1. Sr2ZnGeN (P21/m), (010) surface, 5.6 Å film: DFT-HSE06 (remark: doubtful: it includes the strain energy of another functional's geometry) surface energy 0.86 J/m²